Q: What does r²SCAN+U give for tetragonal Ba3FeSbO7 (space group I4mm) (at T = 600 K)?
A: The median free path (heat carriers) is 14 nm, the median speed (heat carriers) is 2.6 km/s and the median lifetime (heat carriers) is 5.4 ps.

Q: What does r²SCAN+U give for triclinic SrCo2(PO4)2 (space group P-1) (at T = 600 K)?
A: The median free path (heat carriers) is 15 nm, the median speed (heat carriers) is 2.6 km/s and the median lifetime (heat carriers) is 4.1 ps.